RPBE predicts that interfacial W replacing Al in the CSL-matched NiAl(110)/AlN(000-1) interface with N-terminated wurtzite AlN (one solute per 0.93 nm² of interface, lattice-matched at 8:11 surface cells with a 12.4° twist, mismatch strain of 3.7% and -2.7% taken up by AlN) (remark: the same calculation in r2SCAN missed its lab check; an idealized interface, with no sites tried inside the AlN; the conductor would break within itself first) has a Rice-Wang change in the work of separation per solute atom (negative if embrittling) (solute on the NiAl fracture surface) of 0.03 eV.

rev-vdW-DF2//r²SCAN+rVV10 predicts that the etch step (*CH2)SiF3 + H2O(g) → *CH3 + SiF3(OH)(g) (H2O breaking the last Si-C back bond) on α-cristobalite SiO2(101) with 4.9 single silanols per nm² (1.63 nm² cell) (remark: r2SCAN+rVV10 missed its lab check on barriers) has an activation barrier (from the adsorbed state) of 1.96 eV, a transition-state energy (relative to the separated reactants) of 1.39 eV and a reverse barrier (from the adsorbed products) of 2.64 eV.

r²SCAN+rVV10//rev-vdW-DF2 gives CHCHCCH on the Al-terminated (100) surface of NiAl (remark: the same calculation in rev-vdW-DF2 missed its lab check) a formation energy (against CH4(g) and H2(g)) of 4.25 eV.

DFT-r2SCAN gives ruthenia (RuO₂) in P4₂/mnm (rutile-type structure, uniaxial tension along [100], other stresses relaxed) (remark: run without spin, though a magnetic state lies lower at the highest stress) a volume change (at 15% tensile strain) of 1.1 %.

r²SCAN with semicore states predicts that an In atom (bonded to 6 O at 2.12 to 2.40 Å) in amorphous In-Ga-Zn oxide (In:Ga:Zn = 3:2:1) (defect-free, quenched sample 3) (remark: such values missed their lab check, which had only other elements; a learned potential made the glass) has a quadrupole coupling C_Q of ¹¹⁵In of 179 MHz.

DD-PBE0 on HSE06 geometries gives the (Mn_Ga–Mg_Ga) defect complex in gallium mononitride (GaN) (charge -1, spin 2, about Cs symmetry, nucleus: Mg with 4 N at 2.03 to 2.09 Å, part of the defect, 3.13 Å from the atom with the most spin) (remark: the sign means little, as η is near 1) a quadrupole coupling eQVzz/h of ²⁵Mg of -3.11 MHz.

rev-vdW-DF2 gives the elementary step CH₃OH* ⟶ CH₃O* + H* on a Ru(0001) surface precovered with 2,3-dimethylbutadiene at 1.3 nm⁻² (1.59 nm² cell, dmbd: 2,3-dimethylbutadiene) (remark: this method missed its lab check on clean surfaces' barriers; the clean surface's cell may differ in width) an energy of the transition state less that on the clean surface, both relative to the gas of -0.05 eV.

DFT-r2SCAN gives an O atom (bonded to 3 In and 1 Ga; to 2 In and 1 Ga without the defect; 3.60 Å from the defect) at an O vacancy with one H 2.3 Å away (charge -1; as H on metal; the missing O was bonded to 4 In; the metals nearest to the vacant site are Ga at 1.6 Å, In at 2.2 Å, In at 2.3 Å, In at 2.6 Å and In at 3.7 Å) in amorphous In-Ga-O with In:Ga = 3:1 (remark: such values missed their lab check; a learned potential made the glass; it may ionize in a larger cell; metals trap two of the electrons, and in HSE06 such forms are almost never as stable as charge +1) a quadrupole coupling C_Q of ¹⁷O of -2.31 MHz and a field-gradient asymmetry η of 0.78.

PBEsol at r²SCAN's lattice gives the (Hᵢ–V_O) defect complex in C-type yttrium sesquioxide (charge +1, C1 symmetry, local vibrational mode: the 2nd highest of 3) (remark: the H fills the vacancy) a harmonic wavenumber of 833 cm-1.

HSE06 on r²SCAN geometries gives an O atom (bonded to 3 In; to 4 In without the defect; 3.06 Å from the defect) at an O vacancy holding one H (charge +1; as H on metal; the missing O was bonded to 4 In; nearest metals In at 2.0 Å, In at 2.3 Å, In at 2.4 Å, In at 2.8 Å and In at 4.0 Å) in glassy In₂O₃ (remark: such values missed their lab check; a learned potential made the glass) a quadrupole coupling C_Q of ¹⁷O of 5.41 MHz.

DD-r²SCAN predicts that C on B's site in h-BN in P63/mmc (net spin 1 μB at charge 0 and 0 μB at charge -1) (remark: such values missed their lab check) has a vertical photoionization energy (electron release from charge -1) of 1.64 eV and a vertical emission energy if radiative (hole capture at charge -1) of 5.09 eV.

r²SCAN+rVV10//rev-vdW-DF2 gives the reaction MoCp(CO)2(NO)* → MoCp(CO)2* + NO* on Mo(110) precovered with 9.1 CO per nm² (lateral cell area: 1.75 nm²) (remark: the same calculation in rev-vdW-DF2 missed its lab check on clean surfaces' barriers; an adsorbed state may be short-lived; the barrier may be too high, as the path starts above the reactants' lowest state; the saddle has no imaginary mode on a rigid slab; a lower path, on which other bonds change too, may exist) an activation barrier from the adsorbed reactant of 1.79 eV.

RPBE gives B diffusion along the coincidence interface of Mo(001) with TiN(001) (8:9 surface unit cells, twist angle 45°, in-plane strain in TiN of -0.7% and -0.7%) (remark: the same calculation in r2SCAN missed its lab check; an idealized interface) an energy of the substitutional B above the most stable state of B there of 0.00 eV and an energy of the interstitial B above the most stable state of B there of 0.06 eV.

PBEsol ΔSCF on r²SCAN+rVV10 geometries predicts that a Cl atom (bonded to 2 Zn of the surface; accepting an H bond from O) of reacted HCl (split into Cl (on Zn) and H (on O)) on hydroxylated wurtzite ZnO(0001), with 5.6 bridging OH per nm² (coverage 0.92 per nm²) (remark: its lab check passed, but had no case like this; the slab has an unscreened polarization field; the slab's own field lowers the top's lines by roughly 0.2 eV against the substrate's; other products may be lower) has a core-level Cl 2p3/2 binding energy (from the vacuum level of the adsorbate-free surface, calibrated to one measured line) of 201.92 eV.

DFT-HSE06 predicts that the (V_O–Y_Zr) defect complex in monoclinic zirconium(IV) oxide (charge 0, spin 1/2, on the O site with 3 Zr at a mean 2.09 Å, about C1 symmetry, nucleus: Zr with 7 O at 2.06 to 2.27 Å, 3.4 Å from the atom with the most spin) (remark: hardly checked against measurements for such a metal; the orbital term is left out, and may be large; the isotropic part lacks core polarization) has an axial ⁹¹Zr hyperfine coupling b (A∥ = a + 2b) of -0.43 MHz.

RPBE at r²SCAN's lattice predicts that the Oᵢ defect in gallium monoarsenide (GaAs) (charge -2, Td symmetry, local vibrational mode: the only one, 3-fold degenerate) has a harmonic wavenumber (64-site cell, one k-point) of 381 cm-1.